Simulation summary

YLi2 (Fd-3m, No. 227), neutral Li(Y), 24-atom host supercell | DFT-r2SCAN (remark: doubtful: the average over energy may be far from the value at the Fermi level itself, and can even change the other way) | N(E) within ~0.4 eV of E_F 0.837 states/eV per atom
Sn3CuZr5 (P63/mcm, No. 193) | DFT-PBE | N(E) within ~0.4 eV of E_F 0.786 states/eV per atom